At the r2SCAN meta-GGA level, intermetallic Nb7Ir (R-3m, #166) shows a density of states within about 0.4 eV of the Fermi level of 0.801 states/eV per atom.
According to DFT (PBEsol), CoAl2SO8 (Cmmm, #65) (ε_biax = +0.8% in the (001) plane) has a density of states within about 0.4 eV of the Fermi level of 0.251 states/eV per atom, a spin polarisation near the Fermi level of -59.09 %, a largest spin moment on one atom of 0.666 μB, an energy relative to the unstrained cell of 1.249 meV/atom and a mean in-plane stress, positive in tension of 3.182 GPa.
At the HSE12s level, UPdBi2 (P4/nmm) shows a density of states within about 0.4 eV of the Fermi level of 0.436 states/eV per atom and a largest spin moment on one atom of 2.616 μB.
According to DFT (PBEsol), ZrRuSi (Pnma) has a density of states within about 0.4 eV of the Fermi level of 0.543 states/eV per atom and an energy relative to the P-62m structure of 25.42 meV/atom.
According to DFT-LDA, InBi4Se7 (indium bismuth selenide) (P-3m1, #164) (ε_biax = +1% in the (0001) plane) (remark: doubtful: the average over energy may be far from the value at the Fermi level itself, and can even change the other way) has a density of states within about 0.4 eV of the Fermi level of 0.249 states/eV per atom.
At the r2SCAN meta-GGA level, intermetallic Rh4CuZnGa2 (I4mm, #107) shows a density of states within about 0.4 eV of the Fermi level of 0.576 states/eV per atom and an energy relative to the P4/mmm order with 100% unlike pairs of 17.91 meV/atom.
According to DFT (PBEsol), Y2SbTe (R-3m, #166) has a density of states within about 0.4 eV of the Fermi level of 0.392 states/eV per atom.
According to vdW-DF-cx, Ag2CuInS4 (C2) has a density of states within about 0.4 eV of the Fermi level of 0.633 states/eV per atom.
According to DFT (PBEsol), Hf2Ta7C6 (hafnium tantalum carbide) (P1, #1) has a density of states within about 0.4 eV of the Fermi level of 0.281 states/eV per atom.
At the r2SCAN meta-GGA level, TaMoO5 (tantalum molybdenum oxide) (P4/nmm, #129) shows a density of states within about 0.4 eV of the Fermi level of 0.373 states/eV per atom.
According to HSE06 hybrid DFT, Ta4ReS10 (tantalum rhenium sulfide) (Cm, #8) has a density of states within about 0.4 eV of the Fermi level of 0.307 states/eV per atom.
According to HSE03, Al3P2As (C2/m, #12) (ordered, space group C2/m) has a density of states within about 0.4 eV of the Fermi level of 0.269 states/eV per atom.
At the DFT (PBEsol) level, intermetallic V10Ru (C2/m, #12) (ε_biax = -2% in the (001) plane) shows a density of states within about 0.4 eV of the Fermi level of 1.273 states/eV per atom, an energy relative to the unstrained cell of 6.050 meV/atom and a mean in-plane stress, positive in tension of -3.896 GPa.
According to optPBE-vdW, La3YSc2O6 (lanthanum yttrium scandium oxide) (C2/m, #12) has a density of states within about 0.4 eV of the Fermi level of 0.357 states/eV per atom.
According to r2SCAN+D3(BJ), ordered Zn0.25Hg0.75P2 (C2/m, #12) (ε_biax = +0.75% in the (100) plane) (remark: doubtful: a label or description may not fit the structure that was computed) has a density of states within about 0.4 eV of the Fermi level of 0.161 states/eV per atom, an energy relative to the unstrained cell of 0.567 meV/atom and a mean in-plane stress, positive in tension of 0.645 GPa.
According to DFT (PBEsol), intermetallic MnNi5 (Imm2, #44) (lattice fixed to that of MnPd5) has a density of states within about 0.4 eV of the Fermi level of 1.675 states/eV per atom, a spin polarisation near the Fermi level of -55.14 % and a largest spin moment on one atom of 4.206 μB.